RhAl (Pm-3m), (100) surface, 17.9 Å slab, relaxed in the 1×1 cell, cut between atomic planes 1.49 Å apart, with Al outermost on one side and Rh on the other, on the side cut with Al outermost, for the Rh atom 1.42 Å below the outermost atom
functional: r2SCAN meta-GGA
remark: r2SCAN probably overstates the clean faces' magnetism
outward displacement from the bulk site: 0.07 Å
lateral displacement from the bulk site: 0.00 Å
Bader charge: -2.34 e
shortest Rh-Al distance: 2.541 Å
atomic magnetic moment: 0.26 μB

the aqueous equilibrium [Pd(H2O)4]²⁺ + C2H7NO ⇌ [Pd(C2H7NO)(H2O)2]²⁺ + 2 H2O, ligand, in any protonation state: ethanolamine
functional: ωB97M-V/SMD//B3LYP-D4 with 12 explicit outer waters plus a DLPNO-CCSD(T) correction found without them
remark: the same calculation in ωB97M-V/SMD missed its lab check; the method's mean absolute error on like measurements is 2.3 log units; a structure keeps a stray imaginary mode
log10 of the binding constant at 25 °C: 12.9

elementary step C2H5* + * → CH3* + CH2* on Cu(111)
functional: harmonic transition-state theory on rev-vdW-DF2
remark: this method missed its lab check on barriers
log10 of the forward rate constant in s⁻¹ (200 °C): -2.9
log10 of the forward rate constant in s⁻¹ (300 °C): -0.1
log10 of the forward rate constant in s⁻¹ (400 °C): 1.8
log10 of the backward rate constant in s⁻¹ (300 °C, per site at unit coverages): 7.6

a-Al2O3 (7.2 OH/nm²), reaction [C3H4F3S]* + MoO2Cl2 → Cl* + [C3H4F3S]MoO2Cl at a full inhibitor layer of CF3C2H4SH (bound by CF3C2H4SH + OH* → C3H4SF3* + H2O; 2.7 per nm²), 1.11 nm² cell, gas at 10 Pa
functional: transition-state theory on optB88-vdW//r2SCAN+rVV10
remark: not checked against measurements; no saddle was found; one patch of a glass that a learned potential made; the products lie above the transition state; the slab has a lower form; with estimated vibrations
log10 of the net rate per site in s⁻¹, ignoring competing reactions (250 °C): 4.1
log10 of the net rate per site in s⁻¹, ignoring competing reactions (400 °C): 4.1
log10 of the net rate per site in s⁻¹, ignoring competing reactions (550 °C): 4.1

a-InGaZnO (In:Ga:Zn = 2:3:1), In atom (neighbours O at 2.06, 2.13, 2.14, 2.19, 2.26 and 2.53 Å; nearest metal Ga at 3.07 Å; 4.97 Å from the defect) at an O vacancy holding one H (charge 0; as H on metal; the missing O was bonded to 2 In and 2 Ga; nearest metals In at 1.7 Å, Zn at 1.8 Å, Ga at 2.2 Å, Ga at 3.2 Å and Ga at 3.6 Å)
functional: LAK on r2SCAN geometries
remark: a learned potential made the glass; it may ionize in a larger cell; this form is never the stable one in HSE06
net s spin on the atom (in its PAW sphere): 0.003 electrons
net p spin on the atom (in its PAW sphere): 0.001 electrons
net d spin on the atom (in its PAW sphere): 0.000 electrons

β-Si3N4(0001) substrate with reactive-site densities of 6.0 NH2/nm² and 6.0 NH/nm², reaction N-H* + SiI4 → N-SiI3* + HI (first ligand exchange), 1.50 nm² cell
functional: r2SCAN+rVV10
remark: not checked against measurements
adsorption energy before reaction (negative if bound): -0.51 eV
reaction energy (from the separated reactants to the separated products): -0.36 eV
reaction energy (from the separated reactants to the adsorbed products, before desorption): -0.79 eV
desorption energy of the gaseous product: 0.42 eV

amorphous Ga-Zn-O with Ga:Zn = 5:1, H atom (neighbours Zn at 1.64 Å (which has 4 O), Ga at 1.70 Å (3 O); nearest O at 2.50 and 2.50 Å) at an O vacancy holding one H (charge -1; as H on metal; the missing O was bonded to 2 Ga and 1 Zn; nearest metals Ga at 1.2 Å, Ga at 1.8 Å, Zn at 2.5 Å, Ga at 3.3 Å and Ga at 3.3 Å)
functional: LAK on r2SCAN geometries
remark: such values missed their lab check, which had only other elements; a learned potential made the glass; metals trap two of the electrons, and in HSE06 such forms are almost never as stable as charge +1
quadrupole coupling C_Q of ²H: 0.088 MHz
field-gradient asymmetry η: 0.17

tetragonal HfO2 (P42/nmc), clamped to the polar phase's (111) plane at 0% biaxial strain, in its own lowest orientation
functional: DFT (PBEsol)
remark: not checked against measurements
mean optical permittivity: 5.18

gas-phase dissociation 4-ClC6H4NH2⁺ → C6H6N⁺ (SMILES Nc1cc[c]cc1) + Cl, parent molecule: 4-chloroaniline
functional: ωB97M-V//ωB97X-D3(BJ)
remark: not checked against measurements
dissociation energy at 0 K: 4.21 eV

electron-induced dipolar dissociation of gaseous CrO2(NH2)2 into O⁻ and CrO(NH2)2⁺
functional: r2SCAN-D4//ωB97X-D3(BJ)
remark: not checked against measurements; the double hybrid and the other functionals disagree; a structure keeps a stray imaginary mode
thermochemical threshold energy at 0 K: 11.63 eV

AlMe2Cl on Cl-terminated Ge(100)-(2×1) with one Cl per dimer atom, coverage 0.78 per nm², intact
functional: RPBE-D3//r2SCAN+rVV10
remark: not checked against measurements; at best metastable, as a reacted form is lower in r2SCAN+rVV10
adsorption energy (against half a free [AlMe2Cl]2 molecule): 0.34 eV

hydrogenated amorphous SiCN with 39 atomic percent hydrogen (simulated as Si36N22C28H54), one NH3 molecule, at one cell's bottleneck, centred 1.9 Å from the nearest atom of the undisturbed glass, closest contact N to H 2.02 Å
functional: transition-state theory on r2SCAN+rVV10
remark: not checked against measurements; the glass is a bond-switching model; may hold only below about 10^4 Pa; uncertain by an order of magnitude or more; a real film may be far more permeable
log10 of the permeability in mol/(m s Pa) (that cell's, dilute gas, 25 °C): -20.1

reaction Cu(dmap)2* → Cu(dmap)* + dmap* on Al-terminated θ-CuAl2(001) precovered with 3.8 CH3 per nm², 1.83 nm² cell, dmap: 1-dimethylamino-2-propoxide
functional: harmonic transition-state theory on r2SCAN+rVV10//rev-vdW-DF2
remark: the same calculation in rev-vdW-DF2 missed its lab check on clean surfaces' barriers; the saddle has no imaginary mode on a rigid slab; the surface itself rearranges; the layer rearranges into a higher form than its reference, and a lower one may exist; the search may have missed a lower arrangement of the layer; may be too fast, as any rise to the separated fragments isn't counted
log10 of the reaction probability per collision from the gas (300 °C, if the layer doesn't block it): 0.0

gaseous Co(thd)2, thd: 2,2,6,6-tetramethyl-3,5-heptanedionato
functional: PBE0-D3(BJ)
Co-O distance (centre to ligand): 1.926 Å
intrinsic atomic orbital charge on the central Co: 1.35 e
Bader charge on the central Co: 1.41 e

Lu-doped wurtzite GaN with Lu on 16.7% of cation sites, (0001) film at -3% biaxial strain, one quasi-random Ga40Lu8N48 cell, lowest unconstrained path found for polarization reversal in 48 formula units
functional: DFT-LDA
remark: not checked against measurements
switching barrier: 112.9 meV per formula unit

a-InGaZnO (In:Ga:Zn = 4:2:3), In atom (with a share of the trapped electrons; neighbours O at 2.10, 2.16, 2.20 and 2.56 Å; nearest metal In at 2.83 Å; 5.02 Å from the defect) at interstitial H (charge -1; as a hydroxyl; nearest metals Ga at 2.4 Å, Zn at 2.6 Å, Zn at 2.8 Å, In at 2.9 Å and Ga at 3.0 Å)
functional: LAK ΔSCF on r2SCAN geometries
remark: not checked against measurements; a learned potential made the glass; metals trap two of the electrons, and in HSE06 such forms are almost never as stable as charge +1; without the cell's charged background, about 0.2 eV higher per unit of positive charge
core-level In 3d binding-energy shift (relative to its element's mean in the defect-free film): -0.26 eV